Crystal & Symmetry & Case & Theory & Remark & Highest optical phonon frequency at Γ [cm⁻¹] \\
\hline
orthorhombic Y$_{2}$HfN & Immm & in the unit cell of Sc$_{2}$HfN & r2SCAN meta-GGA & without LO-TO splitting & 563 \\
monoclinic Ta$_{4}$NbW & C2/m & ε$_{biax}$ = +0.8% in the (010) plane & DFT (PBEsol) & without LO-TO splitting & 206 \\
WNi4 & I4/m & +1.2% uniaxial strain along [110] & DFT (PBEsol) & without LO-TO splitting & 271 \\
tetragonal ordered BeS$_{0.5}$Se$_{0.5}$ & I$\bar{4}$2d & at 4 gigapascals & DFT (PBEsol) & without LO-TO splitting & 663 \\
Sr2Cu2HgO2Se2 & I4/mmm & - & HSE06 hybrid DFT & without LO-TO splitting & 578 \\
NiPt3Al8 & Pm-3m & - & optB88-vdW & without LO-TO splitting & 333 \\
SrBeSbH & P3m1 & +1.5% uniaxial strain along [0001] & PET-MAD-S 1.6 (machine-learned potential) & without LO-TO splitting & 1494 \\
tetragonal LuCoIrGe2 & I-4m2 & (001) plane strained biaxially by -0.75% & PET-OMat-S (machine-learned potential) & without LO-TO splitting & 299 \\
trigonal HgB$_{2}$C$_{8}$P$_{8}$ & P$\bar{3}$m1 & - & HSE06+D3(BJ) & without LO-TO splitting & 1500 \\
tetragonal ScZrRuRh & P4mm & - & MACE-MPA-0 (machine-learned potential) & without LO-TO splitting & 269 \\
SrPb2SiCl2 & Immm & - & rVV10 & without LO-TO splitting & 250 \\
rhombohedral In$_{4}$GaN$_{2}$Sb$_{3}$ & R3m & - & DFT (PBEsol) & without LO-TO splitting & 550 \\
monoclinic CdSbI & P2$_{1}$/m & - & PET-OMAD-S+D3(BJ) (machine-learned potential) & doubtful; without LO-TO splitting & 191 \\
tetragonal ordered CdS$_{0.2}$Te$_{0.8}$ & I$\bar{4}$ & under +3.38% shear between [001] and [110] & Stillinger-Weber (force field) & without LO-TO splitting & 335 \\
cubic Ca$_{2}$PdAu & Fm$\bar{3}$m & (110)-plane biaxial strain: +1%, cell clamped out of plane & PET-OMat-S (machine-learned potential) & without LO-TO splitting & 198 \\
SnAs4Se7 & P-3m1 & on the lattice of SnSb4Se7 & r2SCAN+rVV10 & without LO-TO splitting & 210 \\
monoclinic Ti$_{2}$W & C2/m & - & SevenNet-l3i5 (machine-learned potential) & without LO-TO splitting & 213 \\
tetragonal Sr$_{2}$ZrTiN$_{4}$ & P4mm & - & DFT (PBEsol) & without LO-TO splitting & 795 \\
tetragonal Au$_{3}$Zn & P4/mmm & - & HISS & without LO-TO splitting & 169 \\
monoclinic Ti$_{2}$Mo$_{2}$C$_{3}$ & C2/m & ε$_{biax}$ = +2.25% in the (001) plane & PET-OMat-S (machine-learned potential) & without LO-TO splitting & 707 \\
tetragonal Ta$_{3}$W$_{2}$ & I4/mmm & - & PET-OMat-S (machine-learned potential) & without LO-TO splitting & 174 \\
tetragonal CaYRh$_{2}$ & P4/mmm & - & DFT (PBEsol) & without LO-TO splitting & 247 \\
orthorhombic AlYGaSn & Pmmm & - & MACE-MPA-0 (machine-learned potential) & without LO-TO splitting & 214 \\
Cu3AsSe4 & I-42m & +4.5% shear strain between [110] and [001] & DFT (PBEsol) & without LO-TO splitting & 228 \\